* ZrSb in P213: r2SCAN formation energy from the elements -0.81 eV/atom
* vacancy-ordered double perovskite Rb2SeBr6 in Fm-3m, +2.4% uniaxial deformation along [111], cell otherwise fixed: TASK theoretical VBM–CBM gap 2.69 eV
* trigonal Zr3VS3Se5 in P3m1: HSE06+D3(BJ) spin polarization P close to the Fermi level 28.22 %, maximum atom-resolved spin moment 1.631 Bohr magnetons
* triclinic Ru2PdNiSiGe3 in P1, P1 configuration, 17% heteroatomic pairs: PBEsol DOS within ~0.4 eV of EF 0.363 states/eV per atom
* monoclinic ordered PtSn0.5Ge0.5Se in P21: Hartree-Fock theoretical VBM–CBM gap 5.90 eV
* tetragonal HfVSb in I4/mmm: PBEsol formation energy from the elements -0.38 eV/atom
* hexagonal CHI3 in P63, at a pressure of 8 GPa: rVV10 theoretical VBM–CBM gap 1.10 eV
* monoclinic PbRuO3 in P21/m: HSE06+D3 theoretical smallest direct gap 1.258 eV, reciprocal of the direction-averaged inverse hole effective mass 0.730 m0